{"compound": "pristine β-Si₃N₄(0001)", "system": "surface Si atom (bonded to 3 N, and to N of the adsorbate; 0.2 Å below the adsorbate-free surface's top heavy atom) beside intact adsorbed SiMe3(NMe2), surface concentration Γ = 0.67 nm⁻²", "method": "HSE06 ΔSCF on r2SCAN+rVV10 geometries", "remark": "its lab check passed, but had no case like this; the surface is metastable, as it has a lower form; at best metastable, as a reacted form is lower", "Si 2p3/2 binding energy (referenced to the vacuum level of the adsorbate-free surface, calibrated to one measured line) [eV]": 106.96, "Si 2p3/2 CLS relative to the substrate component [eV]": 0.15}
{"compound": "amorphous SiO₂ with 4.1 OH/nm²", "system": "reaction O-[C5H15N2Si]* + Ru(EtCp)2 → O-Ru(EtCp)* + [C5H15N2Si]EtCp (Ru(EtCp)2 = bis(ethylcyclopentadienyl)ruthenium) at a full inhibitor layer of tris(dimethylamino)(methyl)silane (bound by SiMe(NMe2)3 + H* → SiC5H15N2* + C2H7N; 1.4 per nm²), less one molecule per cell,, cell footprint 1.45 nm², gas pressure set to 10 Pa", "method": "transition-state theory on rev-vdW-DF2//r2SCAN+rVV10", "remark": "not checked against measurements; from a constrained structure, not a true saddle; one patch of a glass that a learned potential made; the final products' energy is unknown; the slab has a lower form; with estimated vibrations", "common logarithm of the net per-site reaction rate in s⁻¹ at 150 °C, competition from other reactions ignored": -49.9, "common logarithm of the net per-site reaction rate in s⁻¹ at 250 °C, competition from other reactions ignored": -40.7, "common logarithm of the net per-site reaction rate in s⁻¹ at 350 °C, competition from other reactions ignored": -34.4}
{"compound": "InP", "space_group": "F4̄3m, cubic", "system": "tensile loading in the [210] direction, uniaxial stress state", "method": "RPBE", "σ_true at 15% tensile strain [GPa]": 8.67, "σ_true at 17.5% tensile strain [GPa]": 9.50, "σ_true at 20% tensile strain [GPa]": 10.1, "σ_true at 22.5% tensile strain [GPa]": 10.5, "σ_true at 25% tensile strain [GPa]": 10.8, "σ_true at 27.5% tensile strain [GPa]": 10.8}
{"compound": "O interstitial in low-density amorphous InGaZnO₄ (5.24 g/cm³)", "system": "at a site where it rests at charge 0 as a peroxide ion, with O bonded to Ga at 1.93 Å, In at 2.14 Å, and O bonded to In at 2.24 Å, Zn at 2.31 Å, In at 2.31 Å, Fermi level at the conduction band minimum, against ½O2", "method": "HSE06 (relaxed in HSE06)", "remark": "a learned potential made the glass; not checked against measurements, and a related check on crystals missed; one site in one model", "E_f (q = 0) [eV]": 1.01, "E_f (q = -1) [eV]": 0.48, "E_f (q = -2) [eV]": -0.59}